* α-cristobalite SiO2(101) slab with single (Q3) silanols at a coverage of 4.9 nm⁻², C atom (in a molecule with no bond to the surface; bonded to H, O and C) of intact adsorbed benzaldehyde, coverage 0.61 per nm²: r²SCAN ΔSCF on r²SCAN+rVV10 geometries (remark: not checked against measurements; less sure, as electrons probably drifted into a level that the hole pulls down) core-level C 1s binding-energy shift (relative to C bonded to H, O and C in gaseous benzaldehyde) 0.24 eV, final-state (screening) part of the C 1s shift (relative to C bonded to H, O and C in gaseous benzaldehyde) -0.95 eV